MACE-MPA-0 (machine-learned potential) gives Nb2Mn3Ge in R-3m a G_Hill of 64.76 GPa, a VRH Young's modulus of 172.4 GPa, an elastic stiffness coefficient c11 of 278.9 GPa, an elastic stiffness coefficient c12 of 150.4 GPa, an elastic stiffness coefficient c13 of 104.4 GPa and an elastic stiffness coefficient c33 of 263.2 GPa.
MACE-MPA-0 (machine-learned potential) predicts that monoclinic CuAgGe4P6 in Cm, no. 8 has a G_Hill of 22.53 GPa, a VRH Young's modulus of 61.06 GPa, a max. Γ phonon freq. (computed cell) of 327.7 cm⁻¹, a ΔE_mix vs. Imm2 CuGe2P3 and Imm2 AgGe2P3 of 4.825 meV/atom, a Poisson's ratio (Hill) of 0.355 and an aggregate compressional wave velocity V_P of 4.736 km/s.
PET-MAD-S 1.6 (machine-learned potential) predicts that tetragonal TaAgGa in P4/nmm, no. 129 has a G_Hill of 32.97 GPa, a VRH Young's modulus of 90.68 GPa, an elastic stiffness coefficient c11 of 149.8 GPa, an elastic stiffness coefficient c12 of 120.3 GPa, an elastic stiffness coefficient c13 of 94.96 GPa and an elastic stiffness coefficient c33 of 168.9 GPa.
PET-MAD-S 1.6 (machine-learned potential) gives cubic YScF6 in Fm-3m, no. 225 a G_Hill of 34.77 GPa, a VRH Young's modulus of 91.93 GPa, an elastic stiffness coefficient c11 of 224.3 GPa, an elastic stiffness coefficient c12 of 17.00 GPa, an elastic stiffness coefficient c44 of 13.14 GPa and a Poisson's ratio (Hill) of 0.322.
PET-MAD-S 1.6+D3(BJ) (machine-learned potential) predicts that Fr2Cu2TiTe4 in C222 has a G_Hill of 17.33 GPa, a VRH Young's modulus of 42.86 GPa, a Poisson's ratio (Hill) of 0.237, an aggregate compressional wave velocity V_P of 2.820 km/s, a shear sound speed (polycrystalline) of 1.656 km/s and a Debye characteristic temperature from elastic data of 170.3 K.
MACE-MPA-0+D3(BJ) (machine-learned potential) gives rhombohedral RbNaPtH2 in R3m, no. 160 a G_Hill of 2.08 GPa, a VRH Young's modulus of 6.01 GPa, an elastic stiffness coefficient c11 of 28.33 GPa, an elastic stiffness coefficient c12 of 24.59 GPa, an elastic stiffness coefficient c13 of 14.00 GPa and an elastic stiffness coefficient c33 of 21.49 GPa.
DFT-PBEsol predicts that rhombohedral cadmium cyanamide in R-3m, no. 166 (remark: doubtful: it relaxed to a cell whose proportions differ from the given one's by over 8%) has a G_Hill of 24.26 GPa, a VRH Young's modulus of 67.24 GPa, a Poisson's ratio (Hill) of 0.386, an aggregate compressional wave velocity V_P of 5.202 km/s, a shear sound speed (polycrystalline) of 2.242 km/s and a Debye characteristic temperature from elastic data of 319.8 K.
PET-MAD-S 1.6 (machine-learned potential) gives monoclinic Ga4SiGe3P4 in Cm, no. 8 a G_Hill of 47.48 GPa, a VRH Young's modulus of 117.8 GPa, a Poisson's ratio (Hill) of 0.240, a H_V (empirical estimate) of 7.169 GPa, an aggregate compressional wave velocity V_P of 5.689 km/s and a shear sound speed (polycrystalline) of 3.326 km/s.
PET-OMat-S (machine-learned potential) predicts that tetragonal Y2LaNi in P4mm, no. 99 has a G_Hill of 15.41 GPa, a VRH Young's modulus of 41.30 GPa, an elastic stiffness coefficient c11 of 78.28 GPa, an elastic stiffness coefficient c12 of 27.50 GPa, an elastic stiffness coefficient c13 of 32.04 GPa and an elastic stiffness coefficient c33 of 53.09 GPa.
PET-OMAD-S (machine-learned potential) predicts that orthorhombic HfAgInSn in Pmmm, no. 47 has a G_Hill of 35.55 GPa, a VRH Young's modulus of 94.62 GPa, a Poisson's ratio (Hill) of 0.331, an aggregate compressional wave velocity V_P of 3.626 km/s, a shear sound speed (polycrystalline) of 1.824 km/s and a Debye characteristic temperature from elastic data of 223.6 K.
SOGGA gives tetragonal Cs2CdCl2Br2 in I4/mmm, no. 139 a G_Hill of 7.00 GPa, a VRH Young's modulus of 18.62 GPa, an elastic stiffness coefficient c11 of 37.46 GPa, an elastic stiffness coefficient c12 of 10.01 GPa and an elastic stiffness coefficient c13 of 9.62 GPa.
SevenNet-l3i5 (machine-learned potential) gives cubic RuPdP in F-43m, no. 216 a G_Hill of 43.22 GPa, a VRH Young's modulus of 122.4 GPa, an elastic stiffness coefficient c11 of 352.4 GPa, an elastic stiffness coefficient c12 of 187.1 GPa, an elastic stiffness coefficient c44 of 27.12 GPa and a Poisson's ratio (Hill) of 0.416.
DFT-PBEsol predicts that monoclinic Ba2SrCaC4O12 in Pm, no. 6 has a G_Hill of 25.52 GPa, a VRH Young's modulus of 67.02 GPa, a max. Γ phonon freq. (computed cell) of 1514 cm⁻¹, a ΔE_mix vs. P21/m BaCaC2O6 and P21/m BaSrC2O6 of 3.184 meV/atom, a Poisson's ratio (Hill) of 0.313 and an aggregate compressional wave velocity V_P of 4.915 km/s.
PET-MAD-S 1.6 (machine-learned potential) gives orthorhombic Hf2ZrTaN4 in Pmm2, no. 25 a G_Hill of 181.6 GPa, a VRH Young's modulus of 431.5 GPa, a Poisson's ratio (Hill) of 0.188, an aggregate compressional wave velocity V_P of 6.146 km/s, a shear sound speed (polycrystalline) of 3.809 km/s and a Debye characteristic temperature from elastic data of 556.2 K.
MACE-MPA-0 (machine-learned potential) predicts that cubic barium aluminum niobate in Fm-3m, no. 225 has a G_Hill of 93.32 GPa, a VRH Young's modulus of 234.1 GPa, a Poisson's ratio (Hill) of 0.254, an aggregate compressional wave velocity V_P of 6.735 km/s, a shear sound speed (polycrystalline) of 3.867 km/s and a Debye characteristic temperature from elastic data of 543.1 K.
MACE-MPA-0 (machine-learned potential) gives TaHf3C4 in Pm-3m a G_Hill of 223.3 GPa, a VRH Young's modulus of 539.9 GPa, an elastic stiffness coefficient c11 of 634.4 GPa, an elastic stiffness coefficient c12 of 147.0 GPa, an elastic stiffness coefficient c44 of 210.6 GPa and a Poisson's ratio (Hill) of 0.209.
SevenNet-l3i5 (machine-learned potential) gives Ti3Fe2Zn in P4/mmm a G_Hill of 45.67 GPa, a VRH Young's modulus of 124.0 GPa, an elastic stiffness coefficient c11 of 212.3 GPa, an elastic stiffness coefficient c12 of 119.4 GPa, an elastic stiffness coefficient c13 of 115.2 GPa and an elastic stiffness coefficient c33 of 184.0 GPa.
DFT-r2SCAN predicts that wurtzite magnesium telluride in P63mc, no. 186 has a G_Hill of 13.45 GPa, a VRH Young's modulus of 36.08 GPa, a ΔE relative to the ZB phase of -0.83 meV/atom, a Poisson's ratio (Hill) of 0.341 and an aggregate compressional wave velocity V_P of 3.864 km/s.
SevenNet-0 (machine-learned potential) gives CdTlP3O6 in R3 a G_Hill of 8.54 GPa, a VRH Young's modulus of 23.07 GPa, an elastic stiffness coefficient c11 of 35.60 GPa, an elastic stiffness coefficient c12 of 20.01 GPa, an elastic stiffness coefficient c13 of 16.36 GPa and an elastic stiffness coefficient c33 of 59.06 GPa.
PET-OMat-S (machine-learned potential) predicts that monoclinic PbCdSn2Te4 in P2/m, no. 10 has a G_Hill of 17.53 GPa, a VRH Young's modulus of 45.95 GPa, a Poisson's ratio (Hill) of 0.311, an aggregate compressional wave velocity V_P of 3.064 km/s, a shear sound speed (polycrystalline) of 1.604 km/s and a Debye characteristic temperature from elastic data of 167.3 K.
PET-MAD-S 1.6 (machine-learned potential) predicts that rhombohedral BaSrAuGa in R3m, no. 160 has a G_Hill of 5.00 GPa, a VRH Young's modulus of 13.45 GPa, an elastic stiffness coefficient c11 of 45.42 GPa, an elastic stiffness coefficient c12 of 12.99 GPa, an elastic stiffness coefficient c13 of 4.92 GPa and an elastic stiffness coefficient c33 of 14.63 GPa.
PET-OMAD-S (machine-learned potential) predicts that tetragonal BaPdTe in I41md, no. 109 has a G_Hill of 22.79 GPa, a VRH Young's modulus of 60.06 GPa, an elastic stiffness coefficient c11 of 82.90 GPa, an elastic stiffness coefficient c12 of 31.26 GPa, an elastic stiffness coefficient c13 of 41.39 GPa and an elastic stiffness coefficient c33 of 107.0 GPa.
MACE-MPA-0 (machine-learned potential) predicts that hexagonal Ca2PdAuP2 in P-6m2, no. 187 has a G_Hill of 32.62 GPa, a VRH Young's modulus of 85.87 GPa, an elastic stiffness coefficient c11 of 156.4 GPa, an elastic stiffness coefficient c12 of 84.36 GPa, an elastic stiffness coefficient c13 of 49.25 GPa and an elastic stiffness coefficient c33 of 81.44 GPa.
PET-OMat-S (machine-learned potential) predicts that NaIrSe2 in R3m has a G_Hill of 24.86 GPa, a VRH Young's modulus of 64.87 GPa, an elastic stiffness coefficient c11 of 120.8 GPa, an elastic stiffness coefficient c12 of 43.61 GPa, an elastic stiffness coefficient c13 of 10.04 GPa and an elastic stiffness coefficient c33 of 130.8 GPa.
PET-MAD-S 1.6 (machine-learned potential) predicts that tetragonal Cd4SSe2Te in P4mm, no. 99 has a G_Hill of 23.45 GPa, a VRH Young's modulus of 61.45 GPa, an elastic stiffness coefficient c11 of 99.16 GPa, an elastic stiffness coefficient c12 of 41.72 GPa, an elastic stiffness coefficient c13 of 41.28 GPa and an elastic stiffness coefficient c33 of 57.58 GPa.
MACE-MPA-0+D3(BJ) (machine-learned potential) predicts that BiSbO4 in Cmc21 has a G_Hill of 72.40 GPa, a VRH Young's modulus of 179.9 GPa, a Poisson's ratio (Hill) of 0.243, an aggregate compressional wave velocity V_P of 5.116 km/s, a shear sound speed (polycrystalline) of 2.982 km/s and a Debye characteristic temperature from elastic data of 414.5 K.
PET-MAD-S 1.6 (machine-learned potential) gives tetragonal CuCd2GaTe4 in I-4, no. 82 a G_Hill of 17.78 GPa, a VRH Young's modulus of 47.06 GPa, an elastic stiffness coefficient c11 of 59.57 GPa, an elastic stiffness coefficient c12 of 37.64 GPa, an elastic stiffness coefficient c13 of 37.25 GPa and an elastic stiffness coefficient c33 of 56.99 GPa.
SevenNet-0 (machine-learned potential) gives rhombohedral NaYBi2O6 in R3, no. 146 a G_Hill of 35.54 GPa, a VRH Young's modulus of 93.09 GPa, an elastic stiffness coefficient c11 of 149.0 GPa, an elastic stiffness coefficient c12 of 72.55 GPa, an elastic stiffness coefficient c13 of 54.56 GPa and an elastic stiffness coefficient c33 of 96.88 GPa.
PET-MAD-S 1.6 (machine-learned potential) predicts that trigonal Cd7HgS8 in P3m1, no. 156 has a G_Hill of 14.56 GPa, a VRH Young's modulus of 40.44 GPa, an elastic stiffness coefficient c11 of 82.24 GPa, an elastic stiffness coefficient c12 of 53.98 GPa, an elastic stiffness coefficient c13 of 45.30 GPa and an elastic stiffness coefficient c33 of 89.86 GPa.
PET-OMat-S (machine-learned potential) predicts that WAl2Cu in P4/mmm has a G_Hill of 32.26 GPa, a VRH Young's modulus of 90.31 GPa, an elastic stiffness coefficient c11 of 293.5 GPa, an elastic stiffness coefficient c12 of 72.98 GPa, an elastic stiffness coefficient c13 of 108.5 GPa and an elastic stiffness coefficient c33 of 194.5 GPa.
DFT-r2SCAN predicts that orthorhombic SrMg2O3 in Immm, no. 71 has a G_Hill of 77.43 GPa, a VRH Young's modulus of 192.6 GPa, a Poisson's ratio (Hill) of 0.243, an aggregate compressional wave velocity V_P of 7.390 km/s and a shear sound speed (polycrystalline) of 4.303 km/s.
DFT-PBEsol gives tetragonal Ba2SrHf2O7 in I4/mmm, no. 139 a G_Hill of 73.10 GPa, a VRH Young's modulus of 185.9 GPa, an elastic stiffness coefficient c11 of 288.2 GPa, an elastic stiffness coefficient c12 of 64.67 GPa and an elastic stiffness coefficient c13 of 69.78 GPa.